Simulation summary

With r²SCAN, we obtain for cadmium sulfide (000-1) contacted by osmium an interface energy of 1.73 J/m².
With r²SCAN, we obtain for 3C-SiC (110) contacted by YPt2 an interface energy of 1.70 J/m².
Calculations on 4H-SiC (0001) contacted by ScZn with r²SCAN yield an interface energy of 1.55 J/m².
With r²SCAN, we obtain for silicon (111) contacted by yttrium monosilicide, with interfacial In an interface energy of 0.87 J/m².
With r²SCAN, we obtain for α-Ga2O3 (0001) contacted by rhenium trioxide an interface energy of 0.09 J/m².
Calculations on Sm on CdS(0001) with r²SCAN yield an interface energy of -3.96 J/m².
Calculations on germanium (111) contacted by strontium monosilicide with r²SCAN yield an interface energy of -0.06 J/m².
With r²SCAN, we obtain for β-Ga2O3 (100) contacted by lithium an interface energy of -5.34 J/m².